Computed values

Compound	Symmetry	Case	Functional	Result
NbPtS3Se	P3m1, no. 156	-	rVV10	volume 20.5 Å³ per atom
BaTa4C6	P4/mmm, no. 123	-	DFT-r2SCAN	heat of formation 0.44 eV atom⁻¹
RhTeCl	C2/m, no. 12	-	PBEsol+DMFT	maximum dynamically screened moment of a d shell in the paramagnetic state 0.000 μ_B; maximum short-time (τ = 0) d-shell moment 1.145 μ_B
Rb3TaS4	I-43m, no. 217	-	optB86b-vdW	orientationally averaged effective hole mass (harmonic average) 1.647 mₑ
α-oxygen (O)	-	pressure: 3 GPa	HISS	calculated electronic band gap 4.77 eV
K3TaSeTe3	Cm, no. 8	Cm-ordered, unlike-pair fraction 50%	DFT-HSE06	volume 38.8 Å³ per atom
Cd5Ir6Al	Immm	-	DFT-r2SCAN	calculated density 15.02 g/cm³; average nearest-neighbor distance ⟨dNN⟩ 2.651 Å; cell length a 4.452 Å; b-axis lattice constant 6.474 Å; unit-cell parameter c 13.37 Å; average first-shell bond length around the Cd site 2.903 Å
Fe7Pt	I4/mmm, no. 139	-	HSE12s	calculated electronic band gap 0.00 eV